Calculations on LuCuOS (Cmme) with r²SCAN yield a mass per unit volume of 7.686 g/cm3, a mean nearest-neighbour distance of 2.184 Å, a unit-cell edge length a of 5.320 Å, a b of 5.327 Å, a lattice parameter c of 8.740 Å and a mean bond length between the Cu site and its 2 nearest neighbours of 2.186 Å.
Calculations on Ta3MnRh4 (I4/mmm) with r²SCAN yield a mass per unit volume of 13.78 g/cm3, a mean nearest-neighbour distance of 2.745 Å, a unit-cell edge length a of 5.730 Å, a lattice parameter c of 7.410 Å and a mean bond length between the Mn site and its 12 nearest neighbours of 2.785 Å.
With r²SCAN, we obtain for IrLiTe$_2$ (No. 164) a mass per unit volume of 8.563 g/cm3, a mean nearest-neighbour distance of 2.757 Å, a unit-cell edge length a of 4.105 Å, a lattice parameter c of 6.037 Å and a mean bond length between the Te site and its 6 nearest neighbours of 2.816 Å.
Calculations on Al$_2$Fe$_3$Si (No. 123) with r²SCAN yield a mass per unit volume of 6.013 g/cm3, a mean nearest-neighbour distance of 2.427 Å, a unit-cell edge length a of 2.764 Å, a lattice parameter c of 9.023 Å and a mean radius of the first coordination shell around the iron site of 2.584 Å.
With r²SCAN, we obtain for HfRh$_2$Zn (No. 47) a mass per unit volume of 12.27 g/cm3, a mean nearest-neighbour distance of 2.690 Å, a unit-cell edge length a of 3.188 Å, a b of 3.195 Å, a lattice parameter c of 5.972 Å and a mean bond length between the Hf site and its 12 nearest neighbours of 2.856 Å.
Calculations on SSr$_2$Te (No. 160) with r²SCAN yield a mass per unit volume of 4.258 g/cm3, a mean nearest-neighbour distance of 3.136 Å, a unit-cell edge length a of 4.423 Å, a lattice parameter c of 23.13 Å and a mean bond length between the Sr site and its 6 nearest neighbours of 3.203 Å.
Calculations on HfPb$_2$Se$_4$ (No. 139) with r²SCAN yield a mass per unit volume of 7.434 g/cm3, a mean nearest-neighbour distance of 2.675 Å, a unit-cell edge length a of 5.136 Å, a lattice parameter c of 15.39 Å and a mean bond length between the Pb site and its 9 nearest neighbours of 3.443 Å.
Calculations on Te$_4$V (No. 124) with r²SCAN yield a mass per unit volume of 6.447 g/cm3, a mean nearest-neighbour distance of 2.809 Å, a unit-cell edge length a of 6.503 Å, a lattice parameter c of 6.839 Å and a mean bond length between the V site and its 8 nearest neighbours of 2.809 Å.
With HSE, we obtain for Mg5SSeTe3 (No. 160) a mass per unit volume of 3.427 g/cm3, a mean nearest-neighbour distance of 2.625 Å, a unit-cell edge length a of 4.376 Å, a lattice parameter c of 53.94 Å and a mean bond length between the Mg site and its 4 nearest neighbours of 2.690 Å.
With r²SCAN, we obtain for TaAl (Cmmm) a mass per unit volume of 10.43 g/cm3, a mean nearest-neighbour distance of 2.821 Å, a unit-cell edge length a of 3.844 Å, a b of 4.129 Å, a lattice parameter c of 4.173 Å and a mean bond length between the Ta site and its 12 nearest neighbours of 2.864 Å.
Calculations on SSeTe2Zr2 (No. 44) with GGA-PBEsol yield a mass per unit volume of 5.435 g/cm3, a mean nearest-neighbour distance of 2.657 Å, a unit-cell edge length a of 3.652 Å, a b of 12.11 Å, a lattice parameter c of 7.584 Å and a mean bond length between the Zr site and its 4 nearest neighbours of 2.656 Å.
With r²SCAN, we obtain for Al$_2$CuMgPt$_2$Zr$_3$ (No. 38) a mass per unit volume of 8.368 g/cm3, a mean nearest-neighbour distance of 2.657 Å, a unit-cell edge length a of 3.560 Å, a b of 12.46 Å, a lattice parameter c of 7.206 Å and a mean bond length between the Cu site and its 9 nearest neighbours of 2.654 Å.
With r²SCAN, we obtain for AlCdCuSe$_3$ (No. 8) a mass per unit volume of 5.112 g/cm3, a mean nearest-neighbour distance of 2.429 Å, a unit-cell edge length a of 13.47 Å, a b of 4.041 Å, a lattice parameter c of 5.813 Å and a conventional unit-cell parameter β of 115.4 degrees.
Calculations on B$_4$NiW$_3$ (No. 8) with r²SCAN yield a mass per unit volume of 13.57 g/cm3, a mean nearest-neighbour distance of 2.033 Å, a unit-cell edge length a of 6.493 Å, a b of 6.030 Å, a lattice parameter c of 4.327 Å and a conventional unit-cell parameter β of 109.3 degrees.
With r²SCAN, we obtain for RuNi (R-3m) a mass per unit volume of 10.90 g/cm3, a mean nearest-neighbour distance of 2.564 Å, a unit-cell edge length a of 2.599 Å, a lattice parameter c of 12.48 Å and a mean bond length between the Ru site and its 12 nearest neighbours of 2.582 Å.
With r²SCAN, we obtain for BGa$_4$Sb$_5$ (No. 160) a mass per unit volume of 5.594 g/cm3, a mean nearest-neighbour distance of 2.538 Å, a unit-cell edge length a of 4.219 Å, a lattice parameter c of 51.91 Å and a mean bond length between the Ga site and its 4 nearest neighbours of 2.619 Å.